Calculated properties

formula  case  functional  result
the product complex of the gas-phase protolysis Co(Me-amd)2 + HI → Co(Me-amd)I + HMe-amd  quartet; HMe-amd: N,N'-dimethylacetamidine, Me-amd: N,N'-dimethylacetamidinate  ωB97X-D3(BJ)  hydrogen–nitrogen distance for the bond that the reaction forms 1.02 Å; Mayer bond order (MBO) of the H–N bond created during the reaction 0.91
transition state of the gas-phase protolysis Hf(N(CH3)2)4 + CH3CH(CH3)OH → Hf(CH3CH(CH3)O)(N(CH3)2)3 + HN(CH3)2  singlet path  ωB97X-D3(BJ)  bond-forming H···N distance 1.50 Å; Mayer bond order (MBO) of the H–N bond being formed 0.24